We ran r2SCAN+rVV10 on La_B in hexagonal BN and found that its Q_Bader(La), q = +1 is 1.95 e, its Q_Bader(La), q = 0 is 1.89 e and its Q_Bader(La), q = -1 is 1.73 e.
We ran DFT-r2SCAN on La_Si in sinoite (N₂OSi₂) and found that its Q_Bader(La), q = 0 is 2.05 e, its Q_Bader(La), q = -1 is 2.04 e, its Q_Bader(La), q = -2 is 1.88 e and its Q_Bader(La), q = -3 is 1.88 e.
When a top La atom (originally bonded to 9 F) carrying 3 OCH3 (the surface has 3 F fewer) on LaF₃ surface with (0001) orientation (in-plane supercell area: 1.33 nm2) is calculated with r2SCAN+rVV10, the Bader charge of the La atom is 2.35 e, the summed ligand Bader charge is -2.18 e, the La atom outward displacement is 0.01 angstrom, the length of the shortest bond between La and a surface atom is 2.43 angstrom and the number of remaining La–surface bonds is 6.
We ran LAK on the La-for-Mo substitution in a metal-insulator-metal structure (Mo(110) electrodes, amorphous Al₂O₃, 6.2 excess O per nm²) (electrode plane in contact with the oxide, interface 1, first shell of 6 Mo + 3 O, defect coverage 8.9×10¹³ cm⁻²) (remark: one site in one model) and found that its Bader charge of the La atom is 1.55 e.